DFT results

* cyclo[C(CH(CH3)2)CH(O)CHC(CH2)CHCH] adsorbed on Ru(0001): optB88-vdW//rev-vdW-DF2 (remark: the same calculation in rev-vdW-DF2 missed its lab check) E_f [CH4(g)/H2O(g)/H2(g) reference] 6.73 eV